Computed values

Crystal & System & Functional & Force on SiCl at 9.46 fs (positive back toward the surface) [eV/Å] & Force on SiCl at 19.58 fs (positive back toward the surface) [eV/Å] & Force on SiCl at 32.64 fs (positive back toward the surface) [eV/Å] & Force on SiCl at 47.73 fs (positive back toward the surface) [eV/Å] & Force on SiCl at 65.33 fs (positive back toward the surface) [eV/Å] & Force on SiCl at 85.13 fs (positive back toward the surface) [eV/Å] \\
\hline
initially bare Si(100), with buckled dimers (p(2×2)), then modified (added HCl: 3.4 per nm²) & recoil ejection of SiCl from the surface, kick along the outward normal to the group SiCl as a whole, which has 3 Si-Si bonds to the surface and whose Si lies 1.95 Å below the highest atom, 1.18 nm² cell at 0 K, one trajectory after a recoil of 10.13 eV & r2SCAN molecular dynamics & 3.53 & 4.86 & 3.84 & 1.96 & 1.72 & 1.28 \\